First-principles data

gas-phase reaction Rh(CH2CHCH2)3 → Rh(CH2CHCH2)2 + CH2CHCH2 by PBE0-D3(BJ) (remark: not checked against measurements) → enthalpy of reaction at 298 K 203.0 kJ/mol, ΔS_rxn (298 K, 1 bar) 195 J/(mol K)
the gas-phase ligand exchange MoBr4 + BH3 → MoHBr3 + BH2Br by ωB97M-V//ωB97X-D3(BJ) (remark: not checked against measurements) → ΔH_rxn at 298 K 21.8 kJ/mol, Gibbs free energy of reaction at 100 °C and 1 bar 8.6 kJ/mol, Gibbs free energy of reaction at 200 °C and 1 bar 4.4 kJ/mol, Gibbs free energy of reaction at 300 °C and 1 bar 0.1 kJ/mol, Gibbs free energy of reaction at 400 °C and 1 bar -4.4 kJ/mol
gas-phase silylation reaction WO2Cl2 + SiH4 → WO2(SiH3)Cl + HCl by r²SCAN-D4//ωB97X-D3(BJ) (remark: not checked against measurements) → ΔH_rxn at 298 K 124.4 kJ/mol
gas-phase reaction Ti(CH3)Cl3 → TiCl3 + CH3 by optB88-vdW//PBE0-D3(BJ) → enthalpy of reaction at 298 K 246.3 kJ/mol
gas-phase silylation Al(CH3CH(CH3)O)(CH3)2 + Si2H6 → Al(SiH3)(CH3)2 + SiH3OCH(CH3)2 by ωB97M-V//ωB97X-D3(BJ) (remark: not checked against measurements) → ΔH_rxn at 298 K 56.4 kJ/mol, Gibbs free energy of reaction at 100 °C and 1 bar 48.1 kJ/mol, Gibbs free energy of reaction at 200 °C and 1 bar 46.0 kJ/mol, Gibbs free energy of reaction at 300 °C and 1 bar 44.0 kJ/mol, Gibbs free energy of reaction at 400 °C and 1 bar 42.1 kJ/mol
the gas-phase reaction Rh(thd)(CO)2 + H2 → RhH(CO)2 + Hthd, thd: 2,2,6,6-tetramethyl-3,5-heptanedionato by ωB97M(2)//PBE0-D3(BJ) (remark: not checked against measurements) → enthalpy of reaction at 298 K 165.5 kJ/mol
gas-phase reaction Al(N(CH3)2)(CH3)2 → Al(CH3) + N(CH3)3 by RPBE//PBE0-D3(BJ) (remark: not checked against measurements) → enthalpy of reaction at 298 K 231.3 kJ/mol
gas-phase reaction Zr(OEt)4 + NH3 → Zr(NH2)(OEt)3 + EtOH by ωB97M-V//PBE0-D3(BJ) (remark: not checked against measurements) → enthalpy of reaction at 298 K 78.4 kJ/mol, ΔG_r at 298 K and 1 bar 66 kJ/mol, ΔG_r at 500 K and 1 bar 54 kJ/mol, ΔG_r at 700 K and 1 bar 42 kJ/mol